We ran r2SCAN meta-GGA on Ac2HfO5 (Pnma) and found that its volume is 16.8 Å³ per atom. We ran HSE06 hybrid DFT on AcBO3 (Pnma) and found that its calculated least direct gap is 6.65 eV.